| Crystal | Symmetry | Method | Result |
|---|---|---|---|
| scandium niobate | Pc | PBEsol | average distance d_avg from Nb to the 7 nearest atoms 2.063 Å |
| Ta3NbN4O4 | P1 | PBEsol | average distance d_avg from Nb to the 7 nearest atoms 2.089 Å |
| HfZrNbGeO8 | Pm | PBEsol | average distance d_avg from Nb to the 7 nearest atoms 2.079 Å; average distance d_avg from Ge to the 7 nearest atoms 2.184 Å |